DFT results

r²SCAN+SOC run on Cu2MgSrSi2 in P-3m1, no. 164, neutral Cu-on-Si antisite, 24 atoms per supercell finished: average DOS within approximately ±0.4 eV of the Fermi level = 0.383 states/eV per atom